DFT results

uncharged aqueous species [Cu(C2H4NO2)(H2O)], T-shaped, singlet, ligand bound by 1 O on N and 1 carbonyl O, protonated at amide N; ligand, in any protonation state: acetohydroxamate | B3LYP-D4/C-PCM with 12 explicit outer waters | mean bond length from Cu to the ligand's O on N 1.959 Å | ⟨r(Cu–O_carbonyl)⟩ 2.246 Å | average copper–water bond length 1.939 Å | hydrogen-bond number N_HB (donor: solute, acceptor: outer waters) 3 | number of hydrogen bonds accepted from outer-sphere water molecules 5